At the r2SCAN+rVV10 level, a slab model of the orthorhombic Pbcn HfO2 (111) surface (free-standing, 5 cation layers) (indexed on a 4.9 × 5.7 × 5.2 Å cell, in-plane lattice relaxed, with areas as cut, bare) (remark: not checked against measurements; the film left that phase as it relaxed, and what it became depends on the search) shows an average bond distance in metal layer 1 counting inward from the surface (mean of top and bottom) of 2.093 Å, an average bond distance in metal layer 2 counting inward from the surface (mean of top and bottom) of 2.112 Å and an average bond distance in metal layer 3 counting inward from the surface (mean of top and bottom) of 2.112 Å.
According to r2SCAN+rVV10, a free-standing (111) film of 5 cation layers cut from polar orthorhombic (Pca21) ZrO2 (polar axis c, with 1 × (O added as a peroxide) on each face per 46 Å² cell) (remark: not checked against measurements; it may have no barrier to the lower form; only metastable) has a layer-averaged bond length for cation layer 1 (layer 1 at the positive polar face) of 2.153 Å, a layer-averaged bond length for cation layer 2 (layer 1 at the positive polar face) of 2.137 Å, a layer-averaged bond length for cation layer 3 (layer 1 at the positive polar face) of 2.138 Å, a layer-averaged bond length for cation layer 4 (layer 1 at the positive polar face) of 2.139 Å and a layer-averaged bond length for cation layer 5 (layer 1 at the positive polar face) of 2.139 Å.